Computed values

DFT (PBEsol) run on Ag₄SnSiS₂Te₄ (#8) finished: formation energy from the elements = -0.11 eV/atom
HSE06 hybrid DFT run on Rh₂Zn (#139) (remark: doubtful: it includes the strain energy of another functional's geometry) finished: formation energy from the elements = -0.24 eV/atom
DFT-LDA run on Rb₇KH₂Cl₂Br₄ (#8) (remark: doubtful: it includes the strain energy of another functional's geometry) finished: formation energy from the elements = -1.70 eV/atom
r2SCAN+SOC run on TaNbW₂ (#225) finished: formation energy from the elements = -0.06 eV/atom
TPSS run on La₄Co₂PdAuC₂ (#139) (remark: doubtful: it includes the strain energy of another functional's geometry) finished: formation energy from the elements = -0.41 eV/atom
N12 run on Sc₅Rh₄Sn (#123) (remark: doubtful: it includes the strain energy of another functional's geometry) finished: formation energy from the elements = -0.88 eV/atom
r2SCAN+D3(BJ) run on TiMoReS₆ (#8), ultrathin sheet, 1 layer finished: formation energy from the elements = -1.01 eV/atom
SevenNet-0 (machine-learned potential) run on Pb₂GeO₄ (#70) finished: formation energy from the elements = -1.43 eV/atom
PET-OMat-S (machine-learned potential) run on YCu₃P₂ (#164) finished: formation energy from the elements = -0.57 eV/atom
DFT-LDA run on MoNiCu₂ (#99) (remark: doubtful: it includes the strain energy of another functional's geometry) finished: formation energy from the elements = 0.05 eV/atom
MACE-MPA-0 (machine-learned potential) run on Mg3Pr (Fm-3m) finished: formation energy from the elements = -0.12 eV/atom; vs experiment: formation enthalpy = -46.7 kJ/mol
r2SCAN+rVV10 run on V6CrOs5 (Immm) finished: formation energy from the elements = -0.32 eV/atom
HSE06 hybrid DFT run on paramontroseite VO₂ (remark: doubtful: it includes the strain energy of another functional's geometry) finished: formation energy from the elements = -2.50 eV/atom; vs experiment: V2O4 (monoclinic distorted rutile, P21/c): formation enthalpy = -341.2 kcal/mol (298.15 K)
DFT (PBEsol) run on MgLi₂SiS₄ (#121) finished: formation energy from the elements = -1.17 eV/atom
rMS-RPBEl run on Hf₆In₂N (#225) finished: formation energy from the elements = -0.49 eV/atom
DFT (PBEsol) run on WRh (P4/mmm) finished: formation energy from the elements = -0.19 eV/atom
r2SCAN meta-GGA run on Cu2HgGeSSe3 (Cm) finished: formation energy from the elements = -0.32 eV/atom
LAK run on orthorhombic AgGaSe₂ (remark: doubtful: it includes the strain energy of another functional's geometry) finished: formation energy from the elements = -0.58 eV/atom; vs experiment: AgGaSe2 (I-42d): formation enthalpy = -239.4 kJ/mol (298 K, EMF)
PET-OMAD-S (machine-learned potential) run on BaPd2InAl (P4/nmm) finished: formation energy from the elements = -0.64 eV/atom
MS0 run on MnGeCl₄ (#12) (remark: doubtful: it includes the strain energy of another functional's geometry) finished: formation energy from the elements = -1.06 eV/atom
MACE-MPA-0 (machine-learned potential) run on CoPdAs₆ (#12) finished: formation energy from the elements = -0.25 eV/atom
PET-OMat-S (machine-learned potential) run on NiPd₃Cu₈Si₄ (#71) finished: formation energy from the elements = -0.21 eV/atom
PET-OMat-S (machine-learned potential) run on TiSi (#65) (remark: doubtful: a label or description may not fit the structure that was computed) finished: formation energy from the elements = -0.54 eV/atom; vs experiment: TiSi (Pnma): formation enthalpy = -164.6 kJ/mol (298 K)
PET-MAD-S 1.6 (machine-learned potential) run on Ti₂PtGe₂ (#127) finished: formation energy from the elements = -0.70 eV/atom